Compound; Symmetry; Functional; Remark; Heat of formation [eV atom⁻¹]; experiment
Cs₂MgPbTe₄; I4̄2m, No. 121; DFT-HSE06; doubtful: it includes the strain energy of another functional's geometry; -0.8; -
half-Heusler MgPdSb; -; PET-OMat-S (machine-learned potential); -; -0.6; -
ZrCo2Si2; I4/mmm; PET-OMat-S (machine-learned potential); -; -0.8; -
InAsO4; I41/a; DFT (LDA); -; -1.7; InAsO4 (phase not stated): formation enthalpy -233.8 kcal/mol (298 K)
Ti₃MoN₂; Imm2, No. 44; DFT-HSE06; doubtful: it includes the strain energy of another functional's geometry; -1.1; -
Al₂In₃Ga₃N₈; P3m1, No. 156; PET-OMAD-S (machine-learned potential); -; -0.5; -
TiTaAu; P4/nmm, No. 129; DFT-HSE06; -; -0.3; -
Ca₂Ge₃; C2/m, No. 12; MS-B86bl; doubtful: it includes the strain energy of another functional's geometry; -0.3; -
Na₂InRhCl₆; R3, No. 146; DFT-PBEsol; -; -1.1; -
Ti₂VB₂; P4/mbm, No. 127; DFT-HSE06; -; -0.7; -
zinc germanium diarsenide; R3m, No. 160; r2SCAN+rVV10; doubtful: it includes the strain energy of another functional's geometry; -0.1; ZnGeAs2 (I-42d): formation enthalpy -73.2 kJ/mol
VRuNi₂; P4/mmm, No. 123; SOGGA; -; -0.2; -
ordered InTe₀.₅Se₀.₅; P4mm, No. 99; DFT-PBEsol; -; -0.3; -
PbRe₂O₆; P3̄1m, No. 162; DFT-PBEsol; doubtful; -1.4; -
Ti₃Ni₃InGa₂; Amm2, No. 38; DFT (LDA); doubtful: it includes the strain energy of another functional's geometry; -0.5; -
BaPd₂Ag₄; I4/mmm, No. 139; AM05; doubtful: it includes the strain energy of another functional's geometry; -0.1; -
Sn₂Ge₂STe₂Se; Pm, No. 6; rev-vdW-DF2; -; -0.3; -
KYSe₂; P3̄m1, No. 164; optB88-vdW; -; -1.9; -
Zr6Sn2O; P-3m1; DFT-HSE06; doubtful: it includes the strain energy of another functional's geometry; -1.0; -
CsRb3Au2HCl; Pm; DFT-PBEsol; -; -0.6; -
Co3PtNi2; P3m1; DFT-HSE06; doubtful: the cell isn't fully relaxed; -0.1; -
Ta₃Sc₂Zn; P4/mmm, No. 123; DFT-r2SCAN; -; 0.1; -
ordered Mg₀.₅Cd₀.₅S; P1, No. 1; WC; -; -1.0; -
Cu₄ZnGe₂; P4/mmm, No. 123; r2SCAN+SOC; doubtful: it includes the strain energy of another functional's geometry; 0.1; -